DFT results

r²SCAN+rVV10 predicts that the reaction O-H* + Ru(EtCp)2 → O-Ru(EtCp)* + EtCpH (first ligand exchange) on hydroxylated monoclinic HfO2(-111), with 2.3 terminal OH and 2.3 bridging OH per nm² (1.31 nm² cell) (remark: the reference surface relaxed to a lower form) has a net Bader charge of the reacting O atom at the saddle point of -1.29 e, a net Bader charge of the reacting H atom at the saddle point of 0.15 e and a net Bader charge of the reacting Ru atom at the saddle point of 0.77 e. r²SCAN+rVV10 predicts that the reaction O-H* + Ru(EtCp)2 → O-Ru(EtCp)* + EtCpH (Ru(EtCp)2 = bis(ethylcyclopentadienyl)ruthenium) at a full inhibitor layer of butanoic acid (bound by nPrCOOH + OH* → C4H7O2* + H2O; 3.4 per nm²) on amorphous SiO$_{2}$ surface with an OH density of 4.1 nm⁻² (1.45 nm² cell) (remark: one patch of a glass that a learned potential made; the slab has a lower form) has a net Bader charge of the reacting O atom at the TS of -1.45 e, a net Bader charge of the reacting H atom at the TS of 0.41 e, a net Bader charge of the reacting Ru atom at the TS of 0.78 e and a net Bader charge of the reacting C atom at the TS of -0.20 e. r²SCAN+rVV10 predicts that the reaction O-[C3H9Si]* + HfCl4 → O-HfCl3* + [C3H9Si]Cl at a full inhibitor layer of (dimethylamino)trimethylsilane (bound by SiMe3(NMe2) + H* → SiC3H9* + C2H7N; 3.4 per nm²) on amorphous TiO2 with 4.1 OH per nm² (1.46 nm² cell) (remark: one patch of a glass that a learned potential made) has a net Bader charge of the reacting O atom at the TS of -1.31 e, a net Bader charge of the reacting Si atom at the TS of 2.89 e, a net Bader charge of the reacting Hf atom at the TS of 2.55 e and a net Bader charge of the reacting Cl atom at the TS of -0.69 e. r²SCAN+rVV10 gives the reaction O-H* + O-Mg(C5H5)* → (O)2Mg* + CpH (later ligand exchange; following O-H* + MgCp2 → O-Mg(C5H5)* + CpH; the grafted Mg is bonded to one O and two OH of the surface) on α-phase Al$_{2}$O$_{3}$(0001) surface after hydroxylation, with an areal density of bridging OH of 15.3 nm⁻² (1.37 nm² cell) a net Bader charge of the reacting O atom at the saddle point of -1.61 e, a net Bader charge of the reacting H atom at the saddle point of 0.33 e and a net Bader charge of the reacting Mg atom at the saddle point of 1.74 e. r²SCAN+rVV10 gives the reaction O-H* + Hf(NMe2)4 → O-Hf(NMe2)3* + HNMe2 (Hf(NMe2)4 = tetrakis(dimethylamido)hafnium) on amorphous InGaZnO$_{4}$ surface with an OH density of 6.9 nm⁻² (1.16 nm² cell) (remark: one patch of a glass that a learned potential made; the slab has a lower form) a net Bader charge of the reacting O atom at the TS of -1.31 e, a net Bader charge of the reacting H atom at the TS of 0.57 e, a net Bader charge of the reacting Hf atom at the TS of 2.55 e and a net Bader charge of the reacting N atom at the TS of -1.23 e. r²SCAN+rVV10 gives the reaction Ru(chd)(CO)3 → Ru(chd)(CO)2* + CO (Ru(chd)(CO)3 = tricarbonyl(1,3-cyclohexadiene)ruthenium) on β-Si$_{3}$N$_{4}$(0001) surface with OH and NH densities of 6.0 and 6.0 nm⁻², respectively (1.50 nm² cell) (remark: the slab has a lower form) a net Bader charge of the reacting O atom at the TS of -1.48 e, a net Bader charge of the reacting Ru atom at the TS of 0.82 e and a net Bader charge of the reacting C atom at the TS of 1.12 e. r²SCAN+rVV10 gives the etch step *Ti + *OH + HCl(g) → *Ti-Cl + H2O(g) (HCl turning OH into H2O) on TiN(111), with a full layer of O in the places of the next N, and H on one O in three (0.93 nm² cell) (remark: a structure isn't fully relaxed) a Bader charge of the reacting O at the TS of -1.28 e, a Bader charge of the reacting Cl at the TS of -0.66 e and a Bader charge of the reacting H at the TS of 0.64 e. r²SCAN+rVV10 gives the reaction Mo(MeCp)(CO)2(NO) → Mo(MeCp)(CO)(NO)* + CO (Mo(MeCp)(CO)2(NO) = dicarbonyl(methylcyclopentadienyl)(nitrosyl)molybdenum) on hydroxylated monoclinic ZrO2(-111), with 4.5 bridging OH per nm² (1.33 nm² cell) a net Bader charge of the reacting O atom at the TS of -1.23 e, a net Bader charge of the reacting Mo atom at the TS of 1.73 e and a net Bader charge of the reacting C atom at the TS of 1.05 e.